- Mo(s) formation from Mo(PF3)6(g) and 9 CH3OH(g) with 9 CO(g), 6 PH3(g) and 18 HF(g) as by-products: optB88-vdW//rev-vdW-DF2 (remark: this method missed its lab check, putting depositions too far uphill) ΔG at 400 °C with each gas at 1 bar -0.06 eV